DFT results

DFT (PBEsol) gives cotunnite-type ZrO2 a mean electronic relative permittivity of 6.279 and a long-wavelength refractive index (mean over directions) of 2.506. As measured, ZrO2 (phase not stated) has an electronic permittivity of 4.8 (refractive index squared) and a refractive index of 2.05.

DFT (PBEsol) gives LaGa2Cu3O6 (C2/m) (remark: doubtful: it relaxed to a cell whose proportions differ from the given one's by over 8%) a mean electronic relative permittivity of 5.888 and a long-wavelength refractive index (mean over directions) of 2.426.